Computed values

Crystal; Space group; Case; Theory; Remark; Result
Mg₃CdZn₂S₆; Cm, No. 8; magnesium-site bismuth (Bi_Mg) (site 1 of 3), 1 in 9; r2SCAN meta-GGA; -; "net μ_spin per cell 1 μ_B; maximum atom-resolved spin moment 0.303 μ_B"
FrAgSnCl4F2; C2; -; r2SCAN meta-GGA; -; "hole conductivity effective mass (directional harmonic mean) 3.905 m_e; Hill-averaged shear modulus G_H 4.01 GPa; VRH-averaged elastic modulus E 10.80 GPa; Hill-averaged Poisson ratio 0.346; polycrystalline longitudinal elastic wave velocity v_l 2.073 km s⁻¹; aggregate shear-wave velocity V_S 1.006 km s⁻¹"
La₆SbAs₅; C2/m, No. 12; -; DFT (PBEsol); -; "density ρ 6.275 g/cc; ⟨d_NN⟩ 3.041 Å; lattice parameter a 7.557 Å; lattice constant b 13.08 Å; c lattice constant 7.551 Å; lattice angle β of the conventional cell 109.5 deg"
NiMoAlB₂; C2/m, No. 12; -; DFT (PBEsol); doubtful: the cell and its end members may not have kept one structure; E_mix (ref. Ni₂AlB₂ and Mo₂AlB₂, both Cmmm) 149.8 meV per atom
CoMoP₂; P6₃/mmc, No. 194; (10-10) face, 14.2 Å film; N12; -; workfunction 4.73 eV
ZrTi₂Sn₂Se₁₀; C2/m, No. 12; atomically thin sheet, 1 layer; r²SCAN+D3(BJ); -; electron affinity χ 5.42 eV
SrZnCl₄; I4₁/a, No. 88; -; PBEsol+U; -; calculated bandgap energy 4.44 eV
Fe₃Co₂Pd; P4/mmm, No. 123; (110) face, 3.8 Å film; DFT (PBEsol); -; surface energy per unit area 2.43 J/m²
In₂Po₅; C2/m, No. 12; atomically thin sheet, 2 layers; r²SCAN+D3(BJ); -; electron effective mass m* 0.20 m_e
La₃Sc₃As₂S; Cm, No. 8; -; r2SCAN meta-GGA; -; heat of formation -1.23 eV/atom
CrPt₆In; P4/mmm, No. 123; chromium-site copper (Cu_Cr), 1 in 4; r2SCAN meta-GGA; doubtful; net μ_spin per cell 8.246 μ_B
Al3AsSb2; P63mc; -; DFT (PBEsol); -; minimum optical phonon frequency ω_min at the Γ point (imaginary modes negative) 32.38 1/cm
Au₃SnSb₂; I4/mmm, No. 139; -; r2SCAN meta-GGA; -; electronic density of states near the Fermi level (within about 0.4 eV) 0.411 states/eV per atom
Ti4Cu3Al; P4mm; -; mBEEF; -; electronic density of states near the Fermi level (within about 0.4 eV) 0.518 states/eV per atom
ZnAl₂SiAs₄; I-42m, No. 121; -; rSCAN; -; hole conductivity effective mass (directional harmonic mean) 0.256 m_e
LaPt₂PdSi₂; P-3m1, No. 164; -; HSEsol; -; electronic density of states near the Fermi level (within about 0.2 eV) 0.374 states/eV per atom
delta-WN; P-6m2, No. 187; -; SCAN; -; electronic density of states near the Fermi level (within about 0.4 eV) 0.503 states/eV per atom
Zr₂TiCu; P4/mmm, No. 123; -; r2SCAN meta-GGA; -; "lattice parameter a 3.098 Å; c lattice constant 7.804 Å; density ρ 6.515 g/cc; ⟨d_NN⟩ 2.893 Å; smallest interatomic separation 2.851 Å"
Ru4Co; -; (0001) film, about 11 Å thick ({111} on the underlying cubic axes), with Ir for the outermost Ru; MS-B86bl; -; "electronic density of states near the Fermi level (within about 0.2 eV) 1.120 states/eV per atom; spin polarization near E_F 1.72 %; maximum atom-resolved spin moment 1.681 μ_B"
Pd3Se8; R-3; Cu substituting for Pd, 1 in 9; vdW-DF2; doubtful: it includes the strain energy of another functional's geometry; substitution energy 0.47 eV
CaGa₃Al; I4mm, No. 107; neutral vacancy on the aluminum sublattice (V_Al), 25-atom cell, from the pure elements; MS1; doubtful: it includes the strain energy of another functional's geometry; ΔE_f 0.50 eV
TaAgS₂; P6₃/mmc, No. 194; (10-10) face, 5.7 Å film; DFT (PBEsol); -; surface energy per unit area 1.12 J/m²
MgAl2Se4; I-4; neutral Al-on-Mg antisite, 56-atom cell; DFT-LDA; -; "calculated widest band gap in the vicinity of the Fermi level 2.290 eV; calculated HOMO-LUMO energy gap ΔE_HL 0.000 eV"
MgZn2-type KAg2; -; Rb incorporated on the K sublattice, site fraction 1/12; r2SCAN meta-GGA; -; "lattice parameter a 5.812 Å; c lattice constant 9.940 Å; average of the 16 shortest interatomic distances from the doping site 3.526 Å; relative variation of the volume per atom 0.608 %"
In2Te3; P1; Sn substituting for In (4-fold site), 1 in 14; rMS-RPBEl; doubtful: it includes the strain energy of another functional's geometry; substitution energy 0.57 eV
PtTeSe₄; C2/m, No. 12; -; OFR2; doubtful: it includes the strain energy of another functional's geometry; heat of formation -0.13 eV/atom
In₃SbTe₂; Immm, No. 71; -; OFR2; -; electronic density of states near the Fermi level (within about 0.2 eV) 0.299 states/eV per atom
Ca₂ZnO₃; Immm, No. 71; -; HSE06 hybrid DFT; -; calculated smallest direct gap 4.667 eV
Sr₂PdNi₃As₄; P-4m2, No. 115; -; r2SCAN meta-GGA; -; "lattice parameter a 4.286 Å; c lattice constant 9.696 Å"
GaAl2As3; P63mc; Ge substituting for As (next to 4 Al), 1 in 24; r2SCAN meta-GGA; doubtful: the moment doesn't fit the electron count, so bands are partly filled on this k-mesh; "net μ_spin per cell 0.556 μ_B; maximum atom-resolved spin moment 0.116 μ_B"
Cu₂GeS₃; Imm2, No. 44; germanium-site boron (B_Ge), 1 in 5; DFT (PBEsol); -; electronic density of states near the Fermi level (within about 0.4 eV) 0.230 states/eV per atom
HfVS₂Se₂; Pm, No. 6; atomically thin sheet, 1 layer; DFT-LDA; doubtful; workfunction 5.83 eV